Q: What does transition-state theory on optB88-vdW//r2SCAN+rVV10 (no better than guessing on published processes) give for the initial uptake of tricarbonyl(trimethylenemethane)ruthenium after the inhibitor butylphosphonic acid (100 Pa; a full layer wherever it stays) on TiN(111), with a full layer of O in the places of the next N, and H on one O in three versus amorphous SiO2 with 4.1 OH per nm² (precursor at 10 Pa) (remark: r2SCAN+rVV10 missed its lab check on sticking probabilities; first steps on ideal surfaces, not a film's selectivity; one patch of a glass that a learned potential made; the reference surface relaxed to a lower form; the slab has a lower form; this approach missed its lab check on selectivity; uptake on SiO2 may be too high; uptake on oxidised TiN is rough)?
A: The decades of uptake selectivity, oxidised TiN over SiO2, at 150 °C is 4.0 and the decades of uptake selectivity, oxidised TiN over SiO2, at 250 °C is 3.3.